Within optB88-vdW, La4N3 (Pm-3m) (using the Y4N3 cell parameters) is found to have a DOS near EF (about ±0.2 eV) of 0.406 states/eV per atom.
Within MACE-MPA-0 (machine-learned potential), Cd2Pt2La (I4/mmm) is found to have a lowest zone-center optical phonon frequency (negative if imaginary) of 48.67 1/cm.
CuPd2Zn (Fm-3m) (+0.8% (110) biaxial strain) was studied in HSE (remark: without LO-TO splitting), where its highest-frequency Γ mode without LO–TO splitting equals 207 1/cm.
Y2GaAl (Fm-3m) was studied in MACE-MPA-0 (machine-learned potential), where its lowest zone-center optical phonon frequency (negative if imaginary) equals 127.9 1/cm.